Simulation summary

Compound; Space group; System; Method; Remark; Result
Al₈Mn₄Ca; I4/mmm; -; r2SCAN meta-GGA; "not the ground state; doubtful"; "lattice constant a 8.779 Å; lattice constant c 4.885 Å"
PdCoLaP₂; -; (110) surface slab, ~8 Å thick ({100} of the parent tetragonal lattice), outermost Co replaced by Fe; PBEsol+DMFT; -; "largest lasting moment of a d shell in the paramagnet 1.620 μB; largest instantaneous moment of a d shell 2.210 μB; mass enhancement of the quasiparticles 2.309"
In₂Si₂P₃Br₃; -; ultrathin sheet; DFT (PBEsol); doubtful; electron affinity 4.21 eV
PtHf₆Te₂(10-10); P-62m; 6.6 Å thick film; r2SCAN meta-GGA; -; surface energy 1.29 J/m2
InNbHf; I4mm; neutral Nb on the In site (Nb_In), cell size N_atoms = 27; r2SCAN meta-GGA; -; density of states within about 0.4 eV of the Fermi level 0.828 states/eV per atom
Nb₅Ta₄(100); I4/mmm; 4.9 Å thick film; HSE06 hybrid DFT; -; theoretical band gap 0.00 eV
RhRu; P-3m1; -; PBEsol+DMFT; -; "largest lasting moment of a d shell in the paramagnet 0.122 μB; largest instantaneous moment of a d shell 1.603 μB; mass enhancement of the quasiparticles 1.201"
SnSr₂Ba₂S₅; Cm; -; HSE06 hybrid DFT; -; theoretical band gap 2.32 eV
Rh₃Pu(111); Pm-3m; 6.8 Å thick film; rev-vdW-DF2; -; density of states within about 0.2 eV of the Fermi level 4.380 states/eV per atom
NaC₄N₃ (sodium tricyanomethanide); P-1; B substitutional on C (B_C) (site 2 of 4), 12.5% B substitution; AK13; doubtful: the moment doesn't fit the electron count, so bands are partly filled on this k-mesh; "net spin moment of the cell 0.874 μB; largest spin moment on one atom 0.387 μB"
Fe6Co2N; I4/mmm; -; DFT (PBEsol); -; volume 10.4 Å³/atom
AlIn₄P₂Sb₃(100); C2; 4.9 Å thick film; HSE06 hybrid DFT; doubtful: the run may have ended in a false, metastable or unconverged electronic or spin state; theoretical smallest direct gap 0.333 eV